Within r2SCAN with semicore states, a Ga atom (bonded to 5 O at 1.86 to 2.06 Å) in a-InGaZnO4 cooled at a rate of 3 × 10¹² K/s (melt-quench model no. 7, without defects) (remark: such values missed their lab check; a learned potential made the glass) is found to have a ⁷¹Ga quadrupole coupling constant (C_Q) of -11.4 MHz.